S substituting for Ni at the metastable form of the coincidence interface of Si-terminated NiSi2(111) with O-terminated α-quartz SiO2(0001) (one solute atom per 0.88 nm², matched at 7:4 surface cells, rotated by 19.1°, SiO2 strained by 2.4% and 2.4%) was studied in GGA-PBEsol (remark: not checked against measurements; an idealized interface, with no sites tried inside the SiO2; the partner has distorted; the clean interface may be only metastable; the solute relaxes over 1 Å off that site), where its minimum segregation energy over all sites, relative to a substitutional site in bulk NiSi2 (negative if bound) equals -3.58 eV.

Within r²SCAN, P replacing Si at the Σ5 (210) symmetric tilt boundary about [001] in fluorite-structured NiSi2 (substituting for Si 0.9 Å from the boundary plane, one solute atom per 1.30 nm²) (remark: not checked against measurements) is found to have an E_seg vs. substitutional solute in bulk NiSi2 (E_seg < 0: segregation favored) of -0.57 eV.

Si substituting for Ni at the coincidence interface of Si-terminated NiSi2(111) with Si-terminated 3C-SiC(111) (one antisite atom per 1.13 nm², matched at 9:13 surface cells, rotated by 13.9°, SiC strained by 2.9% and 2.9%) was studied in GGA-PBEsol (remark: not checked against measurements; an idealized interface, with no sites tried inside the SiC), where its minimum segregation energy over all sites, relative to a substitutional site in bulk NiSi2 (negative if bound) equals -0.26 eV.

Within r²SCAN, Cl substituting for Si at the coincidence interface of Si-terminated NiSi2(111) with Ti-terminated TiN(111) (substituting on the most compressed Si site, one solute atom per 0.88 nm², matched at 7:12 surface cells, rotated by 10.9°, TiN strained by -2.8% and -2.8%) (remark: not checked against measurements; an idealized interface, with no sites tried inside the TiN; the solute relaxes over 1 Å off that site) is found to have an E_seg vs. substitutional solute in bulk NiSi2 (E_seg < 0: segregation favored) of -0.90 eV.